Calculated properties

* fluorinated (-111) facet of m-HfO$_{2}$ (θ_F = 18.3 nm⁻²), Cl atom (bonded to Ti, and to Hf of the surface) of intact adsorbed TiCl4, θ = 0.76 nm⁻²: PBEsol ΔSCF on r2SCAN+rVV10 geometries (remark: not checked against measurements; the surface is metastable, as it has a lower form; partly dissociated, with a bond stretched by over 18%; a bond of the surface opens) Cl 2p3/2 core-level shift (CLS) from the line of Cl bound to Ti in gas-phase TiCl$_{4}$ -0.72 eV
* clean m-ZrO$_{2}$(-111), Cl atom (in C2H6ClSi; bonded to Si, and to Zr of the surface) of reacted SiMe2Cl2 (split into C2H6ClSi (on O and Zr) and Cl (on Zr)), θ = 0.75 nm⁻²: HSE06 ΔSCF on r2SCAN+rVV10 geometries (remark: not checked against measurements; other products may be lower) core-level Cl 2p3/2 binding-energy shift (relative to Cl bonded to Si in gaseous SiMe2Cl2) -0.75 eV